1. Al-terminated NiAl(100) slab with adsorbed cyclo[CH2CH2CH2CH2CH2]: detailed balance with unit sticking on optB88-vdW//rev-vdW-DF2 (remark: the same calculation in rev-vdW-DF2 missed its lab check on binding energies) log10(kd/s⁻¹) for desorption at 200 °C 10.8, log10(kd/s⁻¹) for desorption at 300 °C 11.6, log10(kd/s⁻¹) for desorption at 400 °C 12.1
2. cyclo[CH2CH2CH2CHCH] adsorbed on Al-terminated Ni2Al3(10-11): detailed balance with unit sticking on RPBE//rev-vdW-DF2 (remark: the same calculation in rev-vdW-DF2 missed its lab check on binding energies) log10(kd/s⁻¹) for desorption at 200 °C 9.7, log10(kd/s⁻¹) for desorption at 300 °C 11.1, log10(kd/s⁻¹) for desorption at 400 °C 12.0
3. Al(C2H5)2I adsorbed on the Al-terminated θ-CuAl2(001) surface: detailed balance with unit sticking on optB88-vdW//rev-vdW-DF2 (remark: the same calculation in rev-vdW-DF2 missed its lab check on binding energies) log10(kd/s⁻¹) for desorption at 200 °C 0.5
4. CH3CH(CH3)NH2 adsorbed on the Al/Cu-terminated (001) surface of η2-CuAl, indexed with b < c < a: detailed balance with unit sticking on RPBE//rev-vdW-DF2 (remark: the same calculation in rev-vdW-DF2 missed its lab check on binding energies) log10(kd/s⁻¹) for desorption at 200 °C 10.4, log10(kd/s⁻¹) for desorption at 300 °C 11.5, log10(kd/s⁻¹) for desorption at 400 °C 12.2